Calculated properties

Crystal  Case  Theory  Remark  Core-level Bi 4f binding-energy shift (relative to Bi on Ge's site at charge +1) [eV]
diamond-cubic germanium  sulfur at a substitutional site paired with bismuth at a substitutional site (S_Ge–Bi_Ge), at the measured lattice, charge -1, atom: Bi with 4 Ge at 2.71 to 3.17 Å and 1 S at 3.19 Å, part of the defect  PBEsol ΔSCF on r2SCAN geometries  such values missed their lab check, which had only other elements; one k-point can split like atoms by about 0.3 eV; the frozen core may make Bi's shifts too large; less sure, as charge may have moved towards the hole  -0.89